{"formula": "the aqueous cleavage of the In-O bond of [In(OH)3-OSi(OH)3]⁻ (a cluster model of a silicate of In) by OH⁻", "case": "3 further explicit waters, etchant at 1 mol/L, hydrolysis", "xc": "LC-ωPBE-D3(BJ)/SMD//B3LYP-D4", "remark": "this method missed its lab check; continuum solvation is poor at so high a charge; includes the metal's uptake of water; the metal may hold too few waters; forms with a further bridge, which can be much lower, were left out", "Gibbs energy of the product complex relative to the separated reactants (25 °C) [kJ/mol]": 14.2}
{"formula": "the aqueous cleavage of the Si-O bond of Si(OSiH3)3-OH (a cluster model of SiO2) by water (helped by NH3)", "case": "3 further explicit waters, etchant at 1 mol/L, associative path", "xc": "r2SCAN-D4/SMD//B3LYP-D4", "remark": "this method missed its lab check", "Gibbs energy of the product complex relative to the separated reactants (25 °C) [kJ/mol]": 4.9}
{"formula": "aqueous cleavage of the Si-Ge bond of Si(OH)2-Ge on an edge of a ten-atom cage cut from silicon and capped with H, as on a (100) face, with Si elsewhere (a cluster model of SiGe) by water", "case": "3 further explicit waters, in pure water, associative path", "xc": "r2SCAN-D4/SMD//B3LYP-D4", "remark": "this method missed its lab check", "Gibbs energy of the product complex relative to the separated reactants (25 °C) [kJ/mol]": -52.1}
{"formula": "Si–Si bond breaking by F⁻ attack on Si(OH)3-SiH(SiH3)2 in water (cluster model for Si)", "case": "3 further explicit waters, etchant at 1 mol/L, associative path", "xc": "r2SCAN-D4/SMD//B3LYP-D4", "remark": "this method missed its lab check", "Gibbs energy of the product complex relative to the separated reactants (25 °C) [kJ/mol]": -73.1}